DFT results

W6Fe7 μ phase | r²SCAN | largest atomic magnetic moment 2.63 Bohr magnetons | magnetic polarization J 0.00 T | magnitude of the spin polarization at the Fermi level 0.0 % | energy of the lowest non-ferromagnetic order relative to the ferromagnetic state -10 meV per magnetic atom